Simulation summary

[r2SCAN] Ba2N2F [C2/c]: elastic constant C44 = 19.0 GPa, elastic constant C55 = 24.2 GPa, elastic constant C66 = 20.8 GPa, elastic constant C15 = 1.8 GPa, elastic constant C25 = -2.2 GPa, elastic constant C35 = 8.7 GPa
[r2SCAN+U] triclinic SrMo₃B₄O₁₂ [P1]: elastic constant C44 = 43.8 GPa, elastic constant C55 = 38.6 GPa, elastic constant C66 = 44.1 GPa, elastic constant C14 = -2.9 GPa, elastic constant C15 = -14.9 GPa, elastic constant C16 = -19.1 GPa
[r2SCAN] monoclinic UCsO₃Cl [P2₁/m]: elastic constant C44 = 14.8 GPa, elastic constant C55 = 6.4 GPa, elastic constant C66 = 17.2 GPa, elastic constant C15 = -1.7 GPa, elastic constant C25 = 2.5 GPa, elastic constant C35 = 0.1 GPa
[r2SCAN] orthorhombic aluminum orthovanadate [Pnc2]: elastic constant C11 = 441 GPa, elastic constant C12 = 150 GPa, elastic constant C13 = 131 GPa, elastic constant C22 = 349 GPa, elastic constant C23 = 142 GPa, elastic constant C33 = 315 GPa
[r2SCAN] orthorhombic Al₂ZnPdRh₂Zr₃ [Amm2]: elastic constant C44 = 62.2 GPa, elastic constant C55 = 79.0 GPa, elastic constant C66 = 71.4 GPa
[r2SCAN] tetragonal Hf₃GeO₈ [I4̄2m]: elastic constant C11 = 402 GPa, elastic constant C12 = 217 GPa, elastic constant C13 = 123 GPa, elastic constant C33 = 356 GPa, elastic constant C44 = 17.1 GPa, elastic constant C66 = 98.2 GPa
[r2SCAN] monoclinic VNpSr₂O₆ [P2₁/c]: elastic constant C44 = 72.1 GPa, elastic constant C55 = 61.7 GPa, elastic constant C66 = 67.3 GPa, elastic constant C15 = 1.1 GPa, elastic constant C25 = -0.5 GPa, elastic constant C35 = 3.5 GPa
[r2SCAN] monoclinic Mn₂La₂Si₂C [C2/m]: elastic constant C46 = 5.7 GPa
[r2SCAN] tetragonal Ir₂NbMg [P4/mmm]: elastic constant C11 = 265 GPa, elastic constant C12 = 144 GPa, elastic constant C13 = 137 GPa, elastic constant C33 = 222 GPa, elastic constant C44 = 104 GPa, elastic constant C66 = 94.8 GPa
[r2SCAN+rVV10] monoclinic AuAsF₇ [P2₁/c]: elastic constant C11 = 29.7 GPa, elastic constant C12 = 7.8 GPa, elastic constant C13 = 17.1 GPa, elastic constant C22 = 20.6 GPa, elastic constant C23 = 5.7 GPa, elastic constant C33 = 53.8 GPa
[r2SCAN] tetragonal InZrSc₂ [P4/mmm]: elastic constant C11 = 110 GPa, elastic constant C12 = 57.0 GPa, elastic constant C13 = 56.0 GPa, elastic constant C33 = 113 GPa, elastic constant C44 = 63.2 GPa, elastic constant C66 = 71.6 GPa
[r2SCAN] monoclinic PtNi₆Cr₂ [C2/m]: elastic constant C44 = 138 GPa, elastic constant C55 = 87.0 GPa, elastic constant C66 = 134 GPa, elastic constant C15 = 36.8 GPa, elastic constant C25 = 2.3 GPa, elastic constant C35 = -39.1 GPa
[r2SCAN] tetragonal Ru₅NbY₂B₂ [P4/mbm]: elastic constant C11 = 346 GPa, elastic constant C12 = 167 GPa, elastic constant C13 = 126 GPa, elastic constant C33 = 386 GPa, elastic constant C44 = 93.7 GPa, elastic constant C66 = 115 GPa
[r2SCAN] cubic barium yttrium ruthenium oxide [Fm3̄m]: elastic constant C11 = 299 GPa, elastic constant C12 = 74.4 GPa, elastic constant C44 = 68.5 GPa
[r2SCAN] tetragonal Ga₅Rh₄Nb [P4/mmm]: elastic constant C11 = 307 GPa, elastic constant C12 = 137 GPa, elastic constant C13 = 154 GPa, elastic constant C33 = 274 GPa, elastic constant C44 = 92.9 GPa, elastic constant C66 = 67.2 GPa
[r2SCAN+rVV10] tetragonal La₄Sr₂Sb₃N₂ [I4/mmm]: elastic constant C11 = 107 GPa, elastic constant C12 = 49.8 GPa, elastic constant C13 = 29.8 GPa, elastic constant C33 = 104 GPa, elastic constant C44 = 26.0 GPa, elastic constant C66 = 43.3 GPa